1. calcium bismuth nickel oxide (CaBi$_{2}$NiO$_{6}$) [#14]: r²SCAN with spin–orbit coupling SOC-induced valence-band spin splitting 0.00 meV, spin-splitting parameter α of the valence band 0.00 eV Å, energy separation of the spin-split conduction bands 0.00 meV, spin-splitting coefficient α$_{CB}$ 0.00 eV Å
2. thallium magnesium vanadium oxide (TlMgVO$_{4}$) [#216]: r²SCAN with spin–orbit coupling SOC-induced valence-band spin splitting 0.00 meV, energy separation of the spin-split conduction bands 62 meV, spin-splitting coefficient α$_{CB}$ 0.36 eV Å
3. francium thallium fluoride (Fr$_{4}$TlF$_{5}$) [#79]: r²SCAN with spin–orbit coupling SOC-induced valence-band spin splitting 0.00 meV, energy separation of the spin-split conduction bands 67 meV
4. lanthanum yttrium cobalt oxide (LaYCo$_{2}$O$_{6}$) [#26]: r²SCAN with spin–orbit coupling SOC-induced valence-band spin splitting 0.00 meV, energy separation of the spin-split conduction bands 2 meV
5. Rb3Ge2Cl7 [I4/mmm]: r²SCAN with spin–orbit coupling SOC-induced valence-band spin splitting 0.00 meV, spin-splitting parameter α of the valence band 0.00 eV Å, energy separation of the spin-split conduction bands 0.00 meV, spin-splitting coefficient α$_{CB}$ 0.00 eV Å
6. SrAl$_{4}$Sb$_{2}$O$_{12}$ [#87]: r²SCAN with spin–orbit coupling SOC-induced valence-band spin splitting 0.00 meV, spin-splitting parameter α of the valence band 0.00 eV Å, energy separation of the spin-split conduction bands 0.00 meV, spin-splitting coefficient α$_{CB}$ 0.00 eV Å
7. potassium nitride (KN$_{5}$) [#62]: r²SCAN with spin–orbit coupling SOC-induced valence-band spin splitting 0.00 meV, spin-splitting parameter α of the valence band 0.00 eV Å, energy separation of the spin-split conduction bands 0.00 meV, spin-splitting coefficient α$_{CB}$ 0.00 eV Å
8. C$_{20}$H$_{39}$N$_{5}$O$_{7}$ [#1]: r²SCAN with spin–orbit coupling SOC-induced valence-band spin splitting 0.00 meV, energy separation of the spin-split conduction bands 0.00 meV